Calculated properties

Within DFT-r2SCAN, an O atom (bonded to 1 In and 2 Ga; 3.82 Å from the defect) at interstitial H (charge +1; as a hydroxyl; nearest metals Ga at 2.5 Å, Ga at 2.5 Å, Zn at 2.6 Å, In at 2.7 Å and In at 2.7 Å) in amorphous indium gallium zinc oxide with an atomic ratio of In:Ga:Zn = 2:1:2 (remark: not checked against measurements; a learned potential made the glass; includes a lasting rearrangement of the glass; without the cell's charged background, about 0.2 eV higher per unit of positive charge; with the core hole its sign may differ) is found to have an initial-state contribution to the O 1s binding energy shift from the average over O atoms in the defect-free film of 0.41 eV and a change in the atom's initial-state O 1s binding energy on introducing the defect of 0.17 eV.
HfS2 (P-3m1) with 2.08% As substitution for S (6.2×10²⁰ cm⁻³) (bulk layered crystal, periodic neutral dopants, undoped r2SCAN+rVV10 lattice, site symmetry 3m) was studied in r2SCAN+rVV10 (remark: not checked against measurements), where its mean radius R_1 of the first coordination shell of As equals 2.661 Å, its As off-centering distance equals 0.17 Å, its mag. moment/dopant equals 1 μB and its mean nearest-neighbour distance at the substitution site in the pristine host equals 2.539 Å.
Within r2SCAN+rVV10, the etch step (*Ge)2Ge(OH)2 + H2O(g) + NH3(g) → (*Ge)Ge(OH)3 + *GeH + NH3(g) (H2O breaking the Ge-Ge back bond, with NH3 as the proton's relay; once the site has reacted with 1 H2O) on (111)-oriented germanium in which every top surface atom carries one H atom (1.25 nm² surface cell) is found to have a ZPE correction to the coadsorption energy of both molecules before reaction of 0.17 eV and a zero-point vibrational energy (ZPVE) correction to the reaction energy, with reactants and products at infinite separation of -0.01 eV.
Within HISS, an O vacancy with added F near the interface of Si4O5N2 on Si(001) (4.7 Å into the amorphous Si4O5N2 from interface 1) (remark: one site in one model; its depth differs with its charge; not checked against measurements) is found to have a dissociation energy for release of a free F atom, defect charge q = 0 in both initial and final states of 6.07 eV and a binding energy referenced to a single F atom in vacuum (n-type limit with E_F at the Si CBM, positive for exothermic binding) of 6.07 eV.
Within LC-ωPBE-D3(BJ)/SMD//B3LYP-D4, the aqueous cleavage of the Ge-N bond of GeF3-NHGe(OH)3 (a cluster model of the oxidised surface of a nitride of Ge) by HCl (3 further explicit waters, etchant at 1 mol/L, its parts already together, associative path) (remark: this method missed its lab check; in ωB97M-V/SMD it lies below a neighboring minimum, so is no barrier from that side) is found to have a Gibbs free energy of the first transition state (Ge-Cl bond formation) relative to the separated reactants at 25 °C of 22.4 kJ/mol and a ΔG_TS4 relative to the sum of the isolated reactants (H transfer, T = 25 °C) of -53.5 kJ/mol.
Within r2SCAN ΔSCF, a Zn atom (neighbours O at 1.96, 2.04 and 2.35 Å; H at 1.60 Å; nearest metal Ga at 2.64 Å; 1.6 Å from the defect) at an O vacancy with one H 2.2 Å away (charge -1; as H on metal; the missing O was bonded to 1 Ga and 3 Zn; the metals nearest to the vacant site are Ga at 1.5 Å, Zn at 1.7 Å, Zn at 1.8 Å, Zn at 2.0 Å and Ga at 3.3 Å) in amorphous GaZnO_x (Ga/Zn = 1/1) (remark: not checked against measurements; a learned potential made the glass; metals trap two of the electrons; without the cell's charged background, about 0.2 eV higher per unit of positive charge) is found to have a ΔBE(Zn 2p) relative to the Zn mean in the defect-free film of 0.55 eV.
Within r2SCAN on HSE06 geometries, Al_Hf-F_O in HZO (space group Pc) (polar orthorhombic phase, Hf and Zr in alternate (001) planes, charge +1, spin 1/2, on the O site with 2 Hf and 1 Zr at a mean 2.11 Å, about C1 symmetry, nucleus: Zr with 7 O at 2.02 to 2.43 Å, 2.43 Å from the atom with the most spin) (remark: a lower, rearranged state exists; the isotropic part lacks core polarization; in a test radical the isotropic part was over 25% off the all-electron value) is found to have a ⁹¹Zr dipolar hyperfine term T (A∥ = a_iso + 2T) of 0.46 MHz.
Within B3LYP-D4/C-PCM, the aqueous oxidation of the Si-C bond of Si(OH)F2-CH3 (a cluster model of a low-k organosilicate) by HO2⁻ (3 further explicit waters, etchant at 1 mol/L, multistep oxidation) (remark: this method missed its lab check) is found to have a G(top) − G(bottom) at 25 °C for the two points that set the ωB97M-V barrier of 102.0 kJ/mol.